DFT results

## La2Co2SnGeC in #8
DFT (r2SCAN) results
interband contribution to ε2 at 3 eV: 12
interband contribution to ε2 at 5 eV: 9.8

## YbGa2Se4 in #66
hybrid DFT (HSE06) results
calculated energy gap: 1.7 eV

## Cu2CoSn3S8 in #166
DFT (r2SCAN) results
dNN(Cu–S): 2.31 Å
dNN(Co–S): 2.40 Å
dNN(Sn–S): 2.56 Å

## CrAlGe in Fdd2
DFT (r2SCAN) results
interband contribution to ε2 at 3 eV: 28
interband contribution to ε2 at 5 eV: 15